Computed values

According to strained cells' levels (r2SCAN, without spin-orbit coupling), tetragonal OsInGa2 (space group P-421m, No. 113) (temperature: 300, bands: hse06, carriers: holes, doping: 19) has a hole deformation potential Ξh of 1.1 eV. According to strained cells' levels (r2SCAN, without spin-orbit coupling), cubic spinel AgIn5S8 (space group F-43m, No. 216) (temperature: 600, bands: hse06, carriers: holes, doping: 19) has a hole deformation potential Ξh of 1.5 eV. At the strained cells' levels (r2SCAN, without spin-orbit coupling) level, monoclinic HgTe6 (space group C2, No. 5) (temperature: 300, bands: hse06, carriers: holes, doping: 19) shows a hole deformation potential Ξh of 2.5 eV. At the strained cells' levels (r2SCAN, without spin-orbit coupling) level, monoclinic KTl3Cu4O4 (space group C2, No. 5) (temperature: 300, bands: hse06, carriers: holes, doping: 19) shows a hole deformation potential Ξh of 0.9 eV. At the strained cells' levels (r2SCAN, without spin-orbit coupling) level, tetragonal BaAu2S2 (space group I41/amd, No. 141) (temperature: 600, bands: hse06, carriers: holes, doping: 19) shows a hole deformation potential Ξh of 0.7 eV. According to strained cells' levels (r2SCAN, without spin-orbit coupling), ZrI2 (space group P63/mmc) (temperature: 600, bands: hse06, carriers: holes, doping: 19) has a hole deformation potential Ξh of 0.6 eV. According to strained cells' levels (r2SCAN, without spin-orbit coupling), Ga2Se5 (space group C2) (temperature: 900, bands: hse06, carriers: holes, doping: 19) has a hole deformation potential Ξh of 0.8 eV. At the strained cells' levels (r2SCAN, without spin-orbit coupling) level, orthorhombic RaTaNbSe4 (space group Pbcm, No. 57) shows a hole deformation potential Ξh of 2.2 eV. According to strained cells' levels (r2SCAN, without spin-orbit coupling), LiAgSn2Si3As6 (space group I222) (temperature: 300, bands: hse06, carriers: holes, doping: 19) has a hole deformation potential Ξh of 1.3 eV. At the strained cells' levels (r2SCAN, without spin-orbit coupling) level, monoclinic Si2TeS (space group P21, No. 4) (temperature: 900, bands: hse06, carriers: holes, doping: 19) shows a hole deformation potential Ξh of 2.5 eV. According to strained cells' levels (r2SCAN, without spin-orbit coupling), GaAlN2 (space group Pmc21) (temperature: 300, bands: hse06, carriers: holes, doping: 19) has a hole deformation potential Ξh of 3.3 eV. At the strained cells' levels (r2SCAN, without spin-orbit coupling) level, tetragonal HgCdTe2 (space group I-42d, No. 122) (temperature: 600, bands: hse06, carriers: holes, doping: 19) shows a hole deformation potential Ξh of 2.5 eV. According to strained cells' levels (r2SCAN, without spin-orbit coupling), triclinic Ag3Cu3P2S8 (space group P1, No. 1) has a hole deformation potential Ξh of 2.1 eV. At the strained cells' levels (r2SCAN, without spin-orbit coupling) level, orthorhombic Cs4TiSiAs4 (space group I222, No. 23) (temperature: 900, bands: hse06, carriers: holes, doping: 19) shows a hole deformation potential Ξh of 0.9 eV. According to strained cells' levels (r2SCAN, without spin-orbit coupling), ZnSnAsP (space group I212121) has a hole deformation potential Ξh of 1.8 eV. According to strained cells' levels (r2SCAN, without spin-orbit coupling), Cu2HgSiTe4 (space group I-42m) (temperature: 600, bands: hse06, carriers: holes, doping: 19) has a hole deformation potential Ξh of 2.6 eV. According to strained cells' levels (r2SCAN, without spin-orbit coupling), monoclinic BaBiO3 (space group C2/m) (temperature: 900, bands: hse06, carriers: holes, doping: 19) has a hole deformation potential Ξh of 4.3 eV. At the strained cells' levels (r2SCAN, without spin-orbit coupling) level, AgZn2GaTe4 (space group I-42m) (temperature: 600, bands: hse06, carriers: holes, doping: 19) shows a hole deformation potential Ξh of 2.2 eV. At the strained cells' levels (r2SCAN, without spin-orbit coupling) level, BaB2Se6 (space group Cmce) (temperature: 300, bands: hse06, carriers: holes, doping: 19) shows a hole deformation potential Ξh of 1.6 eV. At the strained cells' levels (r2SCAN, without spin-orbit coupling) level, Y3AlPo6 (space group Cmc21) (temperature: 900, bands: hse06, carriers: holes, doping: 19) shows a hole deformation potential Ξh of 2.7 eV. According to strained cells' levels (r2SCAN, without spin-orbit coupling), cubic TlLaSe2 (space group Fd-3m, No. 227) (temperature: 600, bands: hse06, carriers: holes, doping: 19) has a hole deformation potential Ξh of 1.6 eV. According to strained cells' levels (r2SCAN, without spin-orbit coupling), rhombohedral Mg13HgSi7 (space group R3, No. 146) (temperature: 300, bands: hse06, carriers: holes, doping: 19) has a hole deformation potential Ξh of 2.8 eV. According to strained cells' levels (r2SCAN, without spin-orbit coupling), tetragonal MgAs4 (space group P41212, No. 92) (temperature: 300, bands: hse06, carriers: holes, doping: 19) has a hole deformation potential Ξh of 0.6 eV. At the strained cells' levels (r2SCAN, without spin-orbit coupling) level, rhombohedral SnGeTe2 (space group R3m, No. 160) (temperature: 900, bands: hse06, carriers: holes, doping: 19) shows a hole deformation potential Ξh of 3.1 eV. According to strained cells' levels (r2SCAN, without spin-orbit coupling), rhombohedral ScSbTe3 (space group R3m, No. 160) (temperature: 300, bands: hse06, carriers: holes, doping: 19) has a hole deformation potential Ξh of 3.5 eV. At the strained cells' levels (r2SCAN, without spin-orbit coupling) level, cubic ScNiAs (space group F-43m, No. 216) (temperature: 300, bands: hse06, carriers: holes, doping: 19) shows a hole deformation potential Ξh of 2.2 eV. According to strained cells' levels (r2SCAN, without spin-orbit coupling), cubic YRhTe (space group F-43m, No. 216) (temperature: 600, bands: hse06, carriers: holes, doping: 19) has a hole deformation potential Ξh of 1.3 eV. According to strained cells' levels (r2SCAN, without spin-orbit coupling), orthorhombic CdZnSbAs (space group Pca21, No. 29) has a hole deformation potential Ξh of 1.7 eV. According to strained cells' levels (r2SCAN, without spin-orbit coupling), rhombohedral Cu3Au3Ta2Te8 (space group R3m, No. 160) (temperature: 600, bands: hse06, carriers: holes, doping: 19) has a hole deformation potential Ξh of 1.6 eV. According to strained cells' levels (r2SCAN, without spin-orbit coupling), monoclinic CuAuO2 (space group P21/c, No. 14) (temperature: 600, bands: hse06, carriers: holes, doping: 19) has a hole deformation potential Ξh of 3.8 eV. At the strained cells' levels (r2SCAN, without spin-orbit coupling) level, orthorhombic Mg2HgS3 (space group Fdd2, No. 43) shows a hole deformation potential Ξh of 1.3 eV. At the strained cells' levels (r2SCAN, without spin-orbit coupling) level, tetragonal NaIn5Te8 (space group I-4m2, No. 119) (temperature: 600, bands: hse06, carriers: holes, doping: 19) shows a hole deformation potential Ξh of 1.6 eV.